Computed values

Ru(0001), with a quarter layer of O in hcp hollows (2×2), C atom (in C2H5; bonded to 3 H and C) of reacted GaEt3 (split into C4H10Ga (on Ru) and C2H5 (on Ru)), coverage 0.99 per nm² by r2SCAN ΔSCF on r2SCAN+rVV10 geometries (remark: its lab check passed, but had no case like this; other products may be lower) -> C 1s core-electron binding energy (CEBE) from E_F on a scale anchored to one measured line 283.73 eV
Si(100)(2×1) with 0.5 ML OH and 0.5 ML H paired on each dimer, with OH confined to one side of the row, C atom (in C5H9N2, which has no bond to the surface; bonded to 3 H and N; C-N 1.45 Å) of reacted 1,3-dimethylimidazol-2-ylidene (turned into C5H9N2 (with H from the slab, with no bond to the surface)), coverage 0.85 per nm² by PBEsol ΔSCF on r2SCAN+rVV10 geometries (remark: other products may be lower) -> C 1s binding energy (referenced to the vacuum level of the adsorbate-free surface, calibrated to one measured line) 292.11 eV
Mo(110)-(2×1)-O (θ = 1/2, 3-fold hollow sites), C atom (in C6H13S; bonded to 2 H, C and S) of reacted HexSH (split into C6H13S (on Mo) and H (on Mo)), coverage 0.89 per nm² by PBEsol ΔSCF on r2SCAN+rVV10 geometries (remark: its lab check passed, but had no case like this; other products may be lower) -> C 1s core-electron binding energy (CEBE) from E_F on a scale anchored to one measured line 284.61 eV
amorphous InGaZnO4 surface with OH at an areal density of 6.9 nm⁻², C atom (in C6H18HfN3; bonded to 3 H and N; C-N 1.45 Å; one of 5 alike) of the adsorbed product of the step O-H* + Hf(NMe2)4 → O-Hf(NMe2)3* + HNMe2, coverage 0.86 per nm² by HSE06 ΔSCF on r2SCAN+rVV10 geometries (remark: its lab check passed, but had no case like this; one small patch, and a learned potential made the glass; the surface is metastable, as it has a lower form; the product may have lower forms) -> C 1s binding energy (referenced to the vacuum level of the adsorbate-free surface, calibrated to one measured line) 290.06 eV
α-cristobalite SiO2(101) surface with 4.9 single silanol groups per nm², C atom (in C12H34HfN4; bonded to 3 H and C; one of 4 alike) of reacted Hf(NEtMe)4 (turned into C12H34HfN4 (with H2 from the slab, on O)), coverage 0.61 per nm² by PBEsol ΔSCF on r2SCAN+rVV10 geometries (remark: its lab check passed, but had no case like this; other products may be lower) -> C 1s binding energy (referenced to the vacuum level of the adsorbate-free surface, calibrated to one measured line) 291.08 eV
amorphous HfO2 surface with OH at an areal density of 6.7 nm⁻², C atom (bonded to H and 2 N; C-N 1.33 to 1.35 Å) of intact adsorbed 1,2,4-triazole, coverage 0.84 per nm² by HSE06 ΔSCF on r2SCAN+rVV10 geometries (remark: its lab check passed, but had no case like this; one small patch, and a learned potential made the glass; less sure, as electrons probably drifted into a level that the hole pulls down) -> C 1s binding energy (referenced to the vacuum level of the adsorbate-free surface, calibrated to one measured line) 291.41 eV
bare Ir(111) slab, C atom (bonded to H, 2 C and Mg; one of 4 alike) of intact adsorbed MgCp2, coverage 0.98 per nm² by r2SCAN ΔSCF on r2SCAN+rVV10 geometries (remark: its lab check passed, but had no case like this; partly dissociated, with a bond stretched by over 18%; a charge-transfer final state, so the main line may lie higher) -> C 1s core-electron binding energy (CEBE) from E_F on a scale anchored to one measured line 284.25 eV
AlN(10-10) (clean surface), C atom (in C3H7O; bonded to 3 H and C; C-C 1.52 Å) of reacted iPrOH (split into C3H7O (on Al) and H (on N)), coverage 1.08 per nm² by r2SCAN ΔSCF on r2SCAN+rVV10 geometries (remark: its lab check passed, but had no case like this; other products may be lower) -> C 1s binding energy (referenced to the vacuum level of the adsorbate-free surface, calibrated to one measured line) 289.50 eV
bare W(110) slab, C atom (in C6H17N3Si; bonded to 3 H and N; C-N 1.47 Å; one of 4 alike) of reacted SiH(NMe2)3 (split into C6H18N3Si (on W) and H (on W)), coverage 0.88 per nm² by PBEsol ΔSCF on r2SCAN+rVV10 geometries (remark: its lab check passed, but had no case like this; other products may be lower) -> C 1s core-electron binding energy (CEBE) from E_F on a scale anchored to one measured line 285.57 eV
gaseous bis(acetylacetonato)palladium (Pd(acac)2), C atom (bonded to H and 2 C; one of 2 alike), isolated molecule by r2SCAN ΔSCF on r2SCAN+rVV10 geometries (remark: its lab check passed, but lacked some of these elements) -> C 1s binding energy (referenced to the vacuum level, calibrated to one measured line) 289.51 eV, C 1s CLS relative to C coordinated to 4 H in an isolated CH4 molecule -1.33 eV, C 1s initial-state shift vs. C bound to 4 H in CH4(g) 0.28 eV, C 1s final-state shift (screening part only) vs. C bonded to 4 H in CH4(g) -1.61 eV
hydroxylated α-Al2O3 (0001) facet with bridge-bonded OH at a surface concentration of 15.3/nm², C atom (bonded to 2 H, N and C; one of 4 alike) of intact adsorbed Zr(NEtMe)4, coverage 0.73 per nm² by r2SCAN ΔSCF on r2SCAN+rVV10 geometries (remark: its lab check passed, but had no case like this) -> C 1s binding energy (referenced to the vacuum level of the adsorbate-free surface, calibrated to one measured line) 289.77 eV
RuAl(110) (clean surface), C atom (bonded to 2 H, C and Al) of intact adsorbed AlEt3, coverage 1.00 per nm² by RPBE ΔSCF on r2SCAN+rVV10 geometries (remark: its lab check passed, but had no case like this) -> C 1s core-electron binding energy (CEBE) from E_F on a scale anchored to one measured line 283.47 eV